{"compound": "La2Mo2C3", "space_group": "C2/m", "method": "r²SCAN", "shortest distance from La to its first shell of neighbours [Å]": 2.585, "longest distance from La to its first shell of neighbours [Å]": 2.762}
{"compound": "La3B2C2N2", "space_group": "C2/m", "method": "r²SCAN", "shortest distance from La to its first shell of neighbours [Å]": 2.578, "longest distance from La to its first shell of neighbours [Å]": 2.876}
{"compound": "La4RhAg3", "space_group": "Pmm2", "system": "(100) in-plane biaxial strain of -2.25%", "method": "r²SCAN", "remark": "doubtful", "shortest distance from La to its first shell of neighbours [Å]": 2.563}
{"compound": "La2FeAlO6", "space_group": "C2/m", "method": "r²SCAN", "shortest distance from La to its first shell of neighbours [Å]": 2.406, "longest distance from La to its first shell of neighbours [Å]": 2.537}